Calculated properties

Formula, Symmetry, Method, Result
La5AuTe4, I4/m, r2SCAN+rVV10, states at the Fermi level per eV per atom of its element (La 5d) 0.58; states at the Fermi level per eV per atom of its element (La 4f) 0.083; states at the Fermi level per eV per atom of its element (Au 5d) 0.050; states at the Fermi level per eV per atom of its element (Te 5s) 0.003; states at the Fermi level per eV per atom of its element (Te 5p) 0.048
orthorhombic AgY4Te3, #65, r2SCAN+rVV10, states at the Fermi level per eV per atom of its element (Ag 4d) 0.049; states at the Fermi level per eV per atom of its element (Y 4d) 1.03; states at the Fermi level per eV per atom of its element (Te 5s) 0.006; states at the Fermi level per eV per atom of its element (Te 5p) 0.10
Ni2PdPt, Cmmm, r2SCAN meta-GGA, states at the Fermi level per eV per atom of its element (Ni 3d) 1.05; states at the Fermi level per eV per atom of its element (Pd 4d) 0.65; states at the Fermi level per eV per atom of its element (Pt 5d) 0.47
tetragonal ZnCo2Nb2, #127, r2SCAN meta-GGA, states at the Fermi level per eV per atom of its element (Nb 4d) 0.41; states at the Fermi level per eV per atom of its element (Co 3d) 0.39; states at the Fermi level per eV per atom of its element (Zn 3d) 0.009
tetragonal Ga4Zn3Ca2Si, #115, r2SCAN meta-GGA, states at the Fermi level per eV per atom of its element (Ca 3d) 0.22; states at the Fermi level per eV per atom of its element (Zn 3d) 0.009; states at the Fermi level per eV per atom of its element (Ga 4s) 0.027; states at the Fermi level per eV per atom of its element (Ga 4p) 0.23; states at the Fermi level per eV per atom of its element (Si 3p) 0.15
monoclinic Os2K3P3, #11, r2SCAN meta-GGA, states at the Fermi level per eV per atom of its element (Os 5d) 1.02; states at the Fermi level per eV per atom of its element (P 3p) 0.71
monoclinic Zr5S2, #15, r2SCAN meta-GGA, states at the Fermi level per eV per atom of its element (Zr 4d) 0.69; states at the Fermi level per eV per atom of its element (S 3p) 0.048
tetragonal Mn2ThSi2, #139, r2SCAN meta-GGA, states at the Fermi level per eV per atom of its element (Th 6d) 0.43; states at the Fermi level per eV per atom of its element (Th 5f) 0.14; states at the Fermi level per eV per atom of its element (Mn 3d) 0.44; states at the Fermi level per eV per atom of its element (Si 3p) 0.096
orthorhombic Sn2AlGa2RhSc3, #38, r2SCAN meta-GGA, states at the Fermi level per eV per atom of its element (Sc 3d) 0.55; states at the Fermi level per eV per atom of its element (Rh 4d) 0.21; states at the Fermi level per eV per atom of its element (Ga 4s) 0.021; states at the Fermi level per eV per atom of its element (Ga 4p) 0.13; states at the Fermi level per eV per atom of its element (Al 3p) 0.11; states at the Fermi level per eV per atom of its element (Sn 5s) 0.009
Ca2Ni4AlSn3, P-4m2, r2SCAN meta-GGA, states at the Fermi level per eV per atom of its element (Ca 3d) 0.42; states at the Fermi level per eV per atom of its element (Ni 3d) 0.63; states at the Fermi level per eV per atom of its element (Al 3p) 0.49; states at the Fermi level per eV per atom of its element (Sn 5s) 0.041; states at the Fermi level per eV per atom of its element (Sn 5p) 0.49
orthorhombic ordered CuTe0.75S0.25, #31, r2SCAN meta-GGA, states at the Fermi level per eV per atom of its element (Cu 3d) 0.40; states at the Fermi level per eV per atom of its element (Te 5s) 0.012; states at the Fermi level per eV per atom of its element (Te 5p) 1.03; states at the Fermi level per eV per atom of its element (S 3p) 0.55
monoclinic Nb5TaC6, #12, r2SCAN meta-GGA, states at the Fermi level per eV per atom of its element (Ta 5d) 0.36; states at the Fermi level per eV per atom of its element (Nb 4d) 0.50; states at the Fermi level per eV per atom of its element (C 2p) 0.15
tetragonal Sn3Ni12Te, #123, r2SCAN meta-GGA, states at the Fermi level per eV per atom of its element (Ni 3d) 0.51; states at the Fermi level per eV per atom of its element (Sn 5s) 0.010; states at the Fermi level per eV per atom of its element (Sn 5p) 0.14; states at the Fermi level per eV per atom of its element (Te 5s) 0.029; states at the Fermi level per eV per atom of its element (Te 5p) 0.62
Mg7In, I4/mmm, r2SCAN meta-GGA, states at the Fermi level per eV per atom of its element (In 5s) 0.047; states at the Fermi level per eV per atom of its element (In 5p) 0.52
tetragonal Ni12Fe3Ti, #123, r2SCAN meta-GGA, states at the Fermi level per eV per atom of its element (Ti 3d) 0.33; states at the Fermi level per eV per atom of its element (Fe 3d) 0.23; states at the Fermi level per eV per atom of its element (Ni 3d) 0.62
tetragonal Ga2Ag7Mg3, #139, r2SCAN meta-GGA, states at the Fermi level per eV per atom of its element (Ag 4d) 0.044; states at the Fermi level per eV per atom of its element (Ga 4s) 0.10; states at the Fermi level per eV per atom of its element (Ga 4p) 0.56